{"compound": "amorphous In-Zn oxide (In:Zn = 1:2)", "system": "In atom (bonded to 6 O; 3.26 Å from the defect) at interstitial H (charge -1; as H on metal; nearest metals Zn at 1.6 Å, In at 1.8 Å, Zn at 2.4 Å, Zn at 2.9 Å and Zn at 3.1 Å)", "method": "r2SCAN", "remark": "such values missed their lab check, which had only other elements; a learned potential made the glass; usually not the lowest form at this charge; the sign means little, as η is near 1", "¹¹⁵In C_Q [MHz]": 161, "electric field gradient asymmetry parameter": 0.97}
{"compound": "amorphous InGaZnO_x (In/Ga/Zn molar ratio 5/1/6)", "system": "In atom (bonded to 4 O; to 5 O without the defect; 2.35 Å from the defect) at an O vacancy (charge 0; the missing O was bonded to 3 In and 1 Zn; nearest metals Zn at 1.6 Å, In at 2.1 Å, In at 2.3 Å, In at 2.8 Å and In at 2.9 Å)", "method": "r2SCAN", "remark": "such values missed their lab check, which had only other elements; a learned potential made the glass", "¹¹⁵In C_Q [MHz]": 263, "electric field gradient asymmetry parameter": 0.28}
{"compound": "non-crystalline In-Ga oxide of metal composition In:Ga = 1:2", "system": "In atom (with a share of the trapped electrons; neighbours O at 2.08, 2.23, 2.41 and 2.51 Å; nearest metal Ga at 2.69 Å; 1.58 Å from the defect) at an O vacancy holding one H (charge -1; as H on metal; the missing O was bonded to 1 In and 2 Ga; nearest metals Ga at 1.5 Å, In at 1.6 Å, Ga at 2.3 Å, Ga at 3.3 Å and In at 3.4 Å)", "method": "HSE06 on r2SCAN geometries", "remark": "such values missed their lab check, which had only other elements; a learned potential made the glass; metals trap two of the electrons, and in HSE06 such forms are almost never as stable as charge +1; the sign means little, as η is near 1", "¹¹⁵In C_Q [MHz]": 339, "electric field gradient asymmetry parameter": 0.96}
{"compound": "amorphous InGaZnO_x (In/Ga/Zn molar ratio 2/1/3)", "system": "In atom (bonded to 5 O at 2.06 to 2.21 Å), pristine, quenched model 7", "method": "r2SCAN", "remark": "such values missed their lab check, which had only other elements; a learned potential made the glass; the sign means little, as η is near 1", "¹¹⁵In C_Q [MHz]": -201, "electric field gradient asymmetry parameter": 0.98}
{"compound": "amorphous In-Ga oxide (In:Ga = 1:1)", "system": "In atom (with a share of the trapped electrons; neighbours O at 2.18, 2.19, 2.22, 2.31 and 2.49 Å; nearest metal Ga at 2.79 Å; 4.82 Å from the defect) at an O vacancy holding one H (charge -1; as H on metal; the missing O was bonded to 1 In and 2 Ga; nearest metals Ga at 1.7 Å, In at 2.0 Å, Ga at 3.0 Å, Ga at 3.5 Å and Ga at 3.5 Å)", "method": "r2SCAN", "remark": "such values missed their lab check, which had only other elements; a learned potential made the glass; it may ionize in a larger cell; metals trap two of the electrons, and in HSE06 such forms are almost never as stable as charge +1; includes a lasting rearrangement of the glass", "¹¹⁵In C_Q [MHz]": -190, "electric field gradient asymmetry parameter": 0.60}
{"compound": "amorphous In-Ga-Zn oxide (In:Ga:Zn = 3:2:1)", "system": "In atom (bonded to 5 O; 3.90 Å from the defect) at an O vacancy holding two H (charge +2; as one H on metal and a hydroxyl; the missing O was bonded to 3 In and 1 Ga; nearest metals In at 2.1 Å, In at 2.2 Å, Ga at 2.4 Å, In at 2.4 Å and Ga at 3.7 Å)", "method": "HSE06 on r2SCAN geometries", "remark": "such values missed their lab check, which had only other elements; a learned potential made the glass", "¹¹⁵In C_Q [MHz]": -89}
{"compound": "amorphous In2O3", "system": "In atom (bonded to 6 O; 3.60 Å from the defect) at interstitial H (charge +1; as a hydroxyl; nearest metals In at 2.4 Å, In at 2.4 Å, In at 2.5 Å, In at 2.7 Å and In at 3.5 Å)", "method": "LAK on r2SCAN geometries", "remark": "such values missed their lab check, which had only other elements; a learned potential made the glass; the structure isn't a minimum in HSE06", "¹¹⁵In C_Q [MHz]": 173}
{"compound": "non-crystalline In-Zn oxide of metal composition In:Zn = 2:1", "system": "In atom (bonded to 6 O; to 5 O without the defect; 3.46 Å from the defect) at interstitial H (charge -1; as H on metal; nearest metals Zn at 1.6 Å, Zn at 2.4 Å, In at 2.7 Å, In at 3.3 Å and In at 3.4 Å)", "method": "r2SCAN", "remark": "such values missed their lab check, which had only other elements; a learned potential made the glass; usually not the lowest form at this charge", "¹¹⁵In C_Q [MHz]": -204, "electric field gradient asymmetry parameter": 0.87}
{"compound": "amorphous In-Ga oxide (In:Ga = 2:1)", "system": "In atom (bonded to 6 O at 2.09 to 2.40 Å), defect-free, quenched sample 3", "method": "HSE06 on r2SCAN geometries", "remark": "such values missed their lab check, which had only other elements; a learned potential made the glass", "¹¹⁵In C_Q [MHz]": -188}
{"compound": "amorphous InGaZnO_x (In/Ga/Zn molar ratio 10/1/1)", "system": "In atom (neighbours O at 2.08, 2.14, 2.24 and 2.28 Å; H at 1.87 Å; nearest metal In at 3.12 Å; 1.87 Å from the defect) at an O vacancy holding one H (charge +1; as H on metal; the missing O was bonded to 3 In and 1 Zn; nearest metals In at 2.2 Å, In at 2.3 Å, Zn at 2.7 Å, In at 2.7 Å and Zn at 3.6 Å)", "method": "r2SCAN", "remark": "such values missed their lab check, which had only other elements; a learned potential made the glass", "¹¹⁵In C_Q [MHz]": 139, "electric field gradient asymmetry parameter": 0.59}
{"compound": "amorphous In-Ga-Zn oxide (In:Ga:Zn = 3:1:2)", "system": "In atom (neighbours O at 2.05, 2.08, 2.09, 2.14 and 2.29 Å; nearest metal Ga at 3.03 Å; 2.59 Å from the defect) at an O vacancy (charge +2; the missing O was bonded to 1 In, 1 Ga and 1 Zn; nearest metals Zn at 1.8 Å, Ga at 2.0 Å, In at 2.6 Å, In at 3.3 Å and In at 3.4 Å)", "method": "LAK on r2SCAN geometries", "remark": "such values missed their lab check, which had only other elements; a learned potential made the glass; the structure isn't a minimum in HSE06", "¹¹⁵In C_Q [MHz]": 256, "electric field gradient asymmetry parameter": 0.36}
{"compound": "non-crystalline In-Zn oxide of metal composition In:Zn = 5:1", "system": "In atom (bonded to 5 O; 2.68 Å from the defect) at interstitial H (charge +1; as a hydroxyl; nearest metals In at 2.6 Å, In at 2.7 Å, In at 2.7 Å, In at 2.8 Å and In at 2.8 Å)", "method": "r2SCAN", "remark": "such values missed their lab check, which had only other elements; a learned potential made the glass", "¹¹⁵In C_Q [MHz]": 166, "electric field gradient asymmetry parameter": 0.41}
{"compound": "amorphous In-Zn oxide (In:Zn = 1:5)", "system": "In atom (bonded to 6 O at 2.14 to 2.30 Å), defect-free, quenched sample 4", "method": "HSE06 on r2SCAN geometries", "remark": "such values missed their lab check, which had only other elements; a learned potential made the glass", "¹¹⁵In C_Q [MHz]": -94}
{"compound": "a-InGaZnO4 at a low density of 5.24 g/cm³", "system": "In atom (bonded to 6 O; to 5 O without the defect; 3.41 Å from the defect) at an O vacancy with one H 2.6 Å away (charge -1; as H on metal; the missing O was bonded to 2 In and 2 Zn; the metals nearest to the vacant site are In at 1.6 Å, In at 2.0 Å, Zn at 2.2 Å, Zn at 2.3 Å and Ga at 3.4 Å)", "method": "HSE06 on r2SCAN geometries", "remark": "such values missed their lab check, which had only other elements; a learned potential made the glass; metals trap two of the electrons, and in HSE06 such forms are almost never as stable as charge +1; the sign means little, as η is near 1", "¹¹⁵In C_Q [MHz]": -260}
{"compound": "amorphous In-Ga-Zn oxide (In:Ga:Zn = 2:1:2)", "system": "In atom (bonded to 5 O; 3.60 Å from the defect) at an O vacancy holding one H (charge +1; as H on metal; the missing O was bonded to 1 Ga and 3 Zn; nearest metals Zn at 2.0 Å, Zn at 2.2 Å, Ga at 2.3 Å, Zn at 2.7 Å and Zn at 3.3 Å)", "method": "LAK on r2SCAN geometries", "remark": "such values missed their lab check, which had only other elements; a learned potential made the glass", "¹¹⁵In C_Q [MHz]": -231}
{"compound": "non-crystalline In-Ga oxide of metal composition In:Ga = 3:1", "system": "In atom (bonded to 5 O and 1 H; to 5 O without the defect; 2.19 Å from the defect) at an O vacancy with one H 2.3 Å away (charge -1; as H on metal; the missing O was bonded to 3 In; the metals nearest to the vacant site are In at 1.3 Å, In at 2.0 Å, In at 2.5 Å, In at 3.7 Å and In at 3.8 Å)", "method": "r2SCAN", "remark": "such values missed their lab check, which had only other elements; a learned potential made the glass; the structure isn't a minimum in HSE06; it may ionize in a larger cell; metals trap two of the electrons, and in HSE06 such forms are almost never as stable as charge +1", "¹¹⁵In C_Q [MHz]": -121, "electric field gradient asymmetry parameter": 0.41}